DFT results

Ce4AsP3 in Pmmm | r2SCAN+rVV10 | first-neighbor distance r(Ce–P) 2.94 angstrom | first-neighbor distance r(Ce–As) 2.97 angstrom
Fe9ZnGe2 in I4/mmm | r2SCAN meta-GGA | shortest Fe–Fe distance 2.53 angstrom | first-neighbor distance r(Fe–Ge) 2.53 angstrom | first-neighbor distance r(Fe–Zn) 2.53 angstrom
NaCrF$_{4}$ in P2$_{1}$/c | r2SCAN+U | first-neighbor distance r(Cr–F) 1.85 angstrom | first-neighbor distance r(Na–F) 2.19 angstrom
K$_{3}$Ag$_{2}$NiBr$_{9}$ in P2$_{1}$/m | r2SCAN+U+rVV10 | first-neighbor distance r(Ni–Br) 2.47 angstrom | first-neighbor distance r(Ag–Br) 2.64 angstrom | first-neighbor distance r(K–Br) 3.22 angstrom
UNp$_{2}$Pu$_{3}$N$_{6}$ in C2/m | r2SCAN meta-GGA | first-neighbor distance r(U–N) 2.35 angstrom | first-neighbor distance r(Np–N) 2.44 angstrom | first-neighbor distance r(Pu–N) 2.51 angstrom
W$_{2}$Pd$_{9}$Cu in P4/mmm | r2SCAN meta-GGA | first-neighbor distance r(W–Pd) 2.64 angstrom | shortest Pd–Pd distance 2.73 angstrom | first-neighbor distance r(Pd–Cu) 2.75 angstrom
Cs$_{2}$IrBrCl$_{5}$ in I4mm | r2SCAN+rVV10 | first-neighbor distance r(Ir–Cl) 2.34 angstrom | first-neighbor distance r(Ir–Br) 2.47 angstrom | first-neighbor distance r(Cs–Cl) 3.59 angstrom
Sr$_{2}$Pd$_{3}$AgAl$_{4}$ in P$\bar{4}$m2 | r2SCAN meta-GGA | first-neighbor distance r(Pd–Al) 2.54 angstrom | first-neighbor distance r(Ag–Al) 2.58 angstrom | first-neighbor distance r(Sr–Pd) 3.36 angstrom
SrLaAgTeSe$_{2}$ in Cmcm | r2SCAN+rVV10 | first-neighbor distance r(Ag–Se) 2.64 angstrom | first-neighbor distance r(Ag–Te) 2.78 angstrom | first-neighbor distance r(La–Se) 3.02 angstrom | first-neighbor distance r(Sr–Se) 3.23 angstrom
Sc3Ir4Zn in P4/mmm | r2SCAN meta-GGA | first-neighbor distance r(Ir–Zn) 2.66 angstrom | first-neighbor distance r(Sc–Ir) 2.74 angstrom
BaMg$_{4}$AuZn$_{2}$ in R$\bar{3}$m | r2SCAN meta-GGA | first-neighbor distance r(Mg–Au) 2.62 angstrom | first-neighbor distance r(Mg–Zn) 2.70 angstrom | first-neighbor distance r(Ba–Mg) 3.67 angstrom
La$_{4}$Ag$_{3}$In$_{2}$ in C2/m | r2SCAN meta-GGA | shortest Ag–Ag distance 2.76 angstrom | first-neighbor distance r(La–Ag) 3.08 angstrom | first-neighbor distance r(Ag–In) 3.13 angstrom
BSeF in C2/m | r2SCAN+rVV10 | first-neighbor distance r(B–F) 1.34 angstrom | first-neighbor distance r(B–Se) 2.10 angstrom
Pd16Se7 in I-43m | r2SCAN meta-GGA | first-neighbor distance r(Pd–Se) 2.38 angstrom
Y3Cu4Ga4 in Immm | r2SCAN meta-GGA | shortest Cu–Cu distance 2.48 angstrom | first-neighbor distance r(Cu–Ga) 2.50 angstrom | first-neighbor distance r(Y–Ga) 2.98 angstrom
Rb$_{3}$Cr(O$_{2}$)$_{4}$ in I$\bar{4}$2m | r2SCAN meta-GGA | shortest O–O distance 1.43 angstrom | first-neighbor distance r(Cr–O) 1.87 angstrom | first-neighbor distance r(Rb–O) 2.80 angstrom
Pt$_{5}$Sb in Cmmm | r2SCAN meta-GGA | shortest Pt–Pt distance 2.78 angstrom | first-neighbor distance r(Pt–Sb) 2.79 angstrom
CsAgGeF$_{6}$ in P312 | r2SCAN meta-GGA | first-neighbor distance r(Ge–F) 1.81 angstrom | first-neighbor distance r(Ag–F) 2.45 angstrom | first-neighbor distance r(Cs–F) 3.00 angstrom
SrAg$_{3}$Al$_{2}$ in Cmcm | r2SCAN meta-GGA | first-neighbor distance r(Ag–Al) 2.62 angstrom | first-neighbor distance r(Sr–Ag) 3.32 angstrom
SmIr$_{2}$B$_{2}$ in Fddd | r2SCAN meta-GGA | first-neighbor distance r(Ir–B) 2.07 angstrom | first-neighbor distance r(Sm–B) 2.99 angstrom
Ti$_{2}$NbRh in P4/mmm | r2SCAN meta-GGA | first-neighbor distance r(Ti–Rh) 2.70 angstrom | first-neighbor distance r(Ti–Nb) 2.80 angstrom
Heusler Co$_{2}$NbAl in Fm$\bar{3}$m | r2SCAN meta-GGA | first-neighbor distance r(Co–Al) 2.57 angstrom | first-neighbor distance r(Co–Nb) 2.57 angstrom
Hf$_{2}$RuRh in Pmma | r2SCAN meta-GGA | first-neighbor distance r(Hf–Ru) 2.79 angstrom | first-neighbor distance r(Hf–Rh) 2.81 angstrom
Pd$_{4}$AuIn in C2/m | r2SCAN meta-GGA | first-neighbor distance r(Pd–Au) 2.81 angstrom | first-neighbor distance r(Pd–In) 2.81 angstrom | shortest Pd–Pd distance 2.81 angstrom
RbRaUO$_{4}$ in I4mm | r2SCAN+U | first-neighbor distance r(U–O) 2.04 angstrom | first-neighbor distance r(Ra–O) 2.74 angstrom | first-neighbor distance r(Rb–O) 2.81 angstrom
In2GaBi in P21/m | r2SCAN+rVV10 | first-neighbor distance r(Ga–Bi) 2.98 angstrom | first-neighbor distance r(In–Ga) 3.02 angstrom
CaRuO$_{3}$ (calcium ruthenium trioxide) in R$\bar{3}$ | r2SCAN meta-GGA | first-neighbor distance r(Ru–O) 2.00 angstrom | first-neighbor distance r(Ca–O) 2.28 angstrom
KBH4 in R-3m | r2SCAN meta-GGA | first-neighbor distance r(B–H) 1.22 angstrom | first-neighbor distance r(K–H) 2.74 angstrom
In$_{5}$Sn in C2/m | r2SCAN meta-GGA | shortest In–In distance 3.06 angstrom | first-neighbor distance r(In–Sn) 3.06 angstrom
Ba$_{2}$PuO$_{5}$ in C2/c | r2SCAN+U | first-neighbor distance r(Pu–O) 1.96 angstrom | first-neighbor distance r(Ba–O) 2.61 angstrom
CoV$_{2}$Te$_{6}$ in C2/m | r2SCAN+rVV10 | first-neighbor distance r(Co–Te) 2.54 angstrom | first-neighbor distance r(V–Te) 2.66 angstrom
La$_{2}$Rh$_{3}$AlSi$_{4}$ in P$\bar{4}$m2 | r2SCAN meta-GGA | first-neighbor distance r(Rh–Si) 2.42 angstrom | first-neighbor distance r(Al–Si) 2.55 angstrom | first-neighbor distance r(La–Si) 3.19 angstrom